SrMg₂RuH₈ in P-3m1 / r2SCAN / differential Raman cross-section per unit volume of the most intense peak between 1800 and 2800 cm⁻¹ 657.0 10⁻⁹ per cm and steradian
B₂SO₆ in C2 / r2SCAN+rVV10 / V/N 9.0 Å^3/atom